First-principles data

1. Hf$_{3}$Mg$_{5}$ (P4/mmm): r2SCAN total magnetic moment per atom 0.0 Bohr magnetons per atom
2. alpha-VSr$_{2}$O$_{4}$: r²SCAN+U total magnetic moment per atom 0.0 Bohr magnetons per atom
3. Sc2InTe (P63/mmc): r²SCAN+rVV10 total magnetic moment per atom 0.0 Bohr magnetons per atom
4. Os$_{2}$Si$_{3}$ (P-4c2): r²SCAN+rVV10 total magnetic moment per atom 0.0 Bohr magnetons per atom
5. Co$_{15}$MnMg$_{16}$Ge$_{16}$ (I-42m): r2SCAN (remark: the magnetic order is undecided) total magnetic moment per atom 0.0 Bohr magnetons per atom
6. Cu$_{2}$Sc (I4/mmm): PBEsol total magnetic moment per atom 0.0 Bohr magnetons per atom
7. Ni$_{3}$Th$_{3}$Ge$_{4}$ (I-43d): r2SCAN total magnetic moment per atom 0.0 Bohr magnetons per atom
8. SrIF (P4/nmm): r²SCAN+rVV10 total magnetic moment per atom 0.0 Bohr magnetons per atom